## cubic SrTiO₃ (Pm-3m) with a 6.25% Ta fraction on the Ti sublattice (1.0×10²¹ cm⁻³), regularly spaced neutral dopants, constrained to the pristine r2SCAN cell, no SO coupling
HSE06 on r²SCAN geometries results
remark: this method missed its lab check; forms that distort the whole host were lower
optical effective mass of the undoped host in the rigid-band approximation at the same electron concentration: 0.692 mₑ
bare plasma energy for the same number of electrons in the rigid bands of the undoped host: 1.45 eV

## Sn replacing Si at the (211) twin in C11b-structured WSi₂, most favorable segregation site, 1 solute per 0.85 nm²
r2SCAN meta-GGA results
nearest Si neighbor distance of the Sn solute: 2.63 angstrom
nearest W neighbor distance of the Sn solute: 2.76 angstrom
Bader charge of the Sn solute: 0.33 e
Voronoi volume of the Sn solute: 16.4 Å³

## anatase TiO2 (space group I41/amd), Se on O's site
r²SCAN with HSE06 band edges results
zero-phonon transition energy for electron capture by the q = +5 defect: 1.86 eV
E_rel (e⁻ capture at q = +5): 1.08 eV
average vibrational quantum for electron capture by a centre of charge +5: 52 meV
lower bound on the Huang–Rhys factor S for electron capture in charge state +5: 20.6
classical barrier for electron capture by multiphonon emission at a center of charge +5: 0.14 eV
free-to-bound emission linewidth at 300 K (electron capture in charge state +5): 0.64 eV

## adlayer of atomic Cu on Al/Cu-terminated θ-CuAl2(101), lateral cell area: 1.41 nm²
optB88-vdW//rev-vdW-DF2 results
remark: not checked against measurements; the surface itself rearranges; may be far too high, as forms that rebuild the surface were set aside
average formation energy per adsorbate at a coverage of 8.5 nm⁻², relative to bulk Cu: -0.03 eV

## S on O's site near the interface of amorphous HfO2 on monolayer MoS2, 1.4 Å into the amorphous HfO2 from interface 2, at a site bonded to 3 Hf
HSE06+D3(BJ) results
remark: one site in one model
total spin moment in charge state +6: 0.00 μ_B
shortest bond distance from the S atom, to a neighbouring O, charge state +6: 1.472 angstrom
IAO atomic charge of S for the defect in charge state +6: 1.42 e

## single interstitial Ta atom in a-Si₂N₂O, in the 0 charge state, mean over the most stable site of each cell
HSE06 on r²SCAN geometries results
remark: not checked against measurements; a learned potential made the glass; the guest binds to a flaw of the glass in some cells
E_sol (ref. free Ta atom): -5.54 eV

## amorphous Ga-Zn oxide (Ga:Zn = 1:1), Zn atom (bonded to 4 O; 3.28 Å from the defect) at an O vacancy (charge 0; the missing O was bonded to 1 Ga and 3 Zn; nearest metals Zn at 1.6 Å, Ga at 1.6 Å, Zn at 1.8 Å, Ga at 3.0 Å and Zn at 3.0 Å)
HSE06 on r²SCAN geometries results
remark: such values missed their lab check; a learned potential made the glass
⁶⁷Zn quadrupolar coupling constant C_Q: -19.2 MHz

## the reaction Al(CH3CH(CH2)CH3)3Cl* + ZrCp2Cl* → Zr(CH3CH(CH2)CH3)Cp2Cl* + Al(CH3CH(CH2)CH3)2Cl* on Al-terminated D023-ZrAl3(110)
harmonic transition-state theory on rev-vdW-DF2 results
remark: this method missed its lab check on barriers; a much lower path may exist; only an estimate, as no saddle converged
log10(k_f/s⁻¹) at 200 °C, per site at unit coverages: -6.5
log10(k_f/s⁻¹) at 300 °C, per site at unit coverages: -3.2
log10(k_f/s⁻¹) at 400 °C, per site at unit coverages: -0.8
log10 of the reverse rate coefficient in s⁻¹ per surface site at 300 °C, for unit coverages of the reacting species: -1.0

## bare (101̄0) face of GaN, surface Ga atom (bonded to 3 N, and to P of the adsorbate; 0.1 Å below the adsorbate-free surface's top heavy atom) beside intact adsorbed PH3, adsorbed at an areal density of 1.01/nm²
PBEsol ΔSCF on r²SCAN+rVV10 geometries results
remark: its lab check passed, but had no case like this; its calibration, in a metal, may not carry over
Ga 2p3/2 BE (vs. E_vac of the adsorbate-free surface, one-point calibration to experiment): 1121.88 eV

## amorphous Ga-Zn oxide (Ga:Zn = 1:2), Zn atom (bonded to 4 O; 3.56 Å from the defect) at interstitial H (charge +1; as a hydroxyl; nearest metals Zn at 2.2 Å, Ga at 2.5 Å, Zn at 2.5 Å, Zn at 2.9 Å and Ga at 3.0 Å)
r2SCAN meta-GGA results
remark: not checked against measurements; a learned potential made the glass; without the cell's charged background, about 0.2 eV higher per unit of positive charge; with the core hole its sign may differ
initial-state Zn 1s binding energy relative to the average for zinc in the defect-free film: -0.10 eV
Zn 1s binding energy shift without final-state effects, relative to the same atom in the absence of the defect: 0.02 eV

## bare C54-TiSi2(001), Mo atom (bonded to 5 Cl, and to 2 Si and 2 Ti of the surface) of intact adsorbed MoCl5, coverage 0.64 per nm²
r²SCAN ΔSCF on r²SCAN+rVV10 geometries results
remark: its lab check passed, but had no case like this; the thin slab distorts; the surface is metastable, as it has a lower form; its calibration, in a metal, may not carry over; at best metastable, as a reacted form is lower; about the mean of a spin-split line; less sure for a transition metal in a compound
E_B(Mo 3d5/2) (E_F = 0, calibrated to one experimental line): 228.20 eV

## N-terminated (101̄1) surface of epsilon-phase TaN containing one As-on-Ta point defect at a depth of 0.6 Å, As shifts off the site during geometry optimization
BEEF-vdW on rescaled rev-vdW-DF2 geometries results
remark: the same calculation in rev-vdW-DF2 missed its lab check on pure metals; metastable, as the impurity lies lower away from the site; reference state: metastable, as a structure with a displaced host atom lies lower
energy of the impurity at this site relative to the same kind of site 3.7 Å deep (negative means more stable here): -4.26 eV

## CN₄Si₂ (space group Aea2), bismuth on the silicon site, at chemical potentials of 0 eV (Bi) and -2.98 eV (Si) with respect to the elemental reference phases
r²SCAN with HSE06 band edges results
remark: the host itself is unstable; the chemical potentials are unsure; not converged with the cell's size; an unsure finite-size correction; not checked against measurements
energy of formation for net charge -3 with the electron chemical potential at the VBM: 15.79 eV

## zinc-blende GaAs (space group F-43m), O on As's site next to Si on As's site, charge 0, Cs symmetry, local vibrational mode: the 2nd highest of 6
r2SCAN meta-GGA results
fraction of the mode's kinetic energy localized on the defect's Si atom: 0.80
greater of the fractional contributions to the mode kinetic energy from the 2 Ga neighbours 2.37 Å away from the Si of the defect: 0.10
kinetic energy fraction of the mode localized on the smaller contributor of the 2 Ga neighbors at 2.37 Å from the defect Si: 0.10
angular deviation from ⟨110⟩ of the motion of the silicon atom in the defect: 1 deg

## α-cristobalite SiO₂(101) with 4.9 Q³ silanols/nm², Cl atom (in Cl2Zr; bonded to Zr; one of 2 alike) of the adsorbed product of the step O-H* + O-ZrCl3* → (O)2ZrCl2* + HCl (earlier: ZrCl4 binds at O-H and loses Cl as HCl), adsorbed at an areal density of 0.61/nm²
HSE06 ΔSCF on r²SCAN+rVV10 geometries results
remark: its lab check passed, but had no case like this; the product may have lower forms
Cl 2p3/2 BE (vs. E_vac of the adsorbate-free surface, one-point calibration to experiment): 205.02 eV

## S in place of one Ti atom 3.8 Å below the Si/Ti-terminated Ti5Si3(0001) surface
rev-vdW-DF2 results
vertical offset of S above the highest atoms of the clean substrate: -3.86 angstrom
S off-centering distance: 0.66 angstrom
nearest-neighbor S–Si distance: 2.37 angstrom
nearest-neighbor S–Ti distance: 2.46 angstrom
Bader net atomic charge Q(S): -1.22 e
largest shift in a host atom's position: 0.31 angstrom

## the gas-phase dissociative ionization e⁻ + Mo(CO)4(py) → Mo(CO)4 + pyridine⁺ + 2 e⁻, py: pyridine
B2GP-PLYP-D3(BJ)//ωB97X-D3(BJ) results
remark: not checked against measurements
thermodynamic energy threshold E_thr at 0 K: 10.76 eV

## B₂Hf (space group P6/mmm), C trapped at a vacancy of B, C adjacent to 3 B
PBEsol on rescaled r²SCAN geometries results
remark: not checked against measurements
E_b of interstitial C to the vacancy (no ZPE, E_b > 0 for attraction): 6.42 eV
C–vacancy binding energy (relative to interstitial C, positive for attraction, with r2SCAN ZPE correction): 6.47 eV

## non-crystalline In–Ga–Zn oxide with [In]:[Ga]:[Zn] = 1:3:6, Ga atom (with a share of the trapped electrons; neighbours O at 1.92, 1.93 and 1.94 Å; nearest metal Zn at 2.41 Å; 3.89 Å from the defect) at an O vacancy holding one H (charge -1; as H on metal; the missing O was bonded to 1 Ga and 3 Zn; nearest metals Ga at 1.8 Å, Zn at 2.0 Å, Zn at 2.0 Å, Zn at 2.6 Å and In at 3.3 Å)
r2SCAN meta-GGA results
remark: a learned potential made the glass; it may ionize in a larger cell; metals trap two of the electrons, and in HSE06 such forms are almost never as stable as charge +1
number of s electrons gained within the atom's sphere on introducing the defect: 0.15

## m-HfO₂, pair made of lutetium on the hafnium site and titanium on the hafnium site, charge +2, spin 3/2, about C1 symmetry, nucleus: Lu with 7 O at 2.14 to 2.29 Å, part of the defect, 3.89 Å from the atom with the most spin
HSE06 hybrid DFT results
remark: the isotropic part lacks core polarization
¹⁷⁵Lu hyperfine tensor principal value of least absolute size: -12.6 MHz
principal ¹⁷⁵Lu hyperfine value (middle in size): -12.9 MHz
principal ¹⁷⁵Lu hyperfine value (largest in size): -13.9 MHz

## Al₂Au (space group Fm3̄m), vacancy-assisted beryllium migration, Al-site substitutional–vacancy pair, vacancy also on the Al site
RPBE on r²SCAN geometries results
remark: the same calculation in r2SCAN missed its lab check
E_a for diffusion at constant c_v: 0.97 eV

## Zn₂SiO₄ in the amorphous state, reaction Zn-O + H2 → Zn-H + H-O of one molecule with one Zn-O bond, at one representative 1.94 Å Zn–O bond, attacked Zn coordinated by 4 O, leaving O by 1 Si and 2 Zn at 101° and 134° to that bond
PBE0-D3(BJ) on r²SCAN+rVV10 geometries results
remark: not checked against measurements; a learned potential made the glass; the search is unsure in glasses with a metal
pre-reactive complex energy relative to the separated reactants (free molecule and empty glass): 0.40 eV

## IrSi (space group Pnma), interstitial phosphorus, alternative low-energy site, P kicks out a host Si atom and occupies its site, coordinated by 6 Ir and 2 Si, 0.06 Å from the nearest ideal Si position, with host Si displaced off-lattice
r2SCAN meta-GGA results
remark: not checked against measurements; the lowest interstitial has a host atom off its site, which may take a high barrier to reach
energy relative to the most stable r2SCAN site (P with 6 Ir and 2 Si neighbors, host Si displaced off the lattice sites) excluding zero-point energy: 0.13 eV

## Ru diffusion along the symmetrical [11̄0] tilt boundary (Σ = 3, (112) boundary plane) in face-centred cubic Cu
DFT (PBEsol) results
remark: the same calculation in r2SCAN missed its lab check; may depend on the cell's width
activation energy in the easiest direction minus the bulk value: -1.00 eV
activation energy in the easiest direction minus the bulk value, plus the segregation energy: -1.08 eV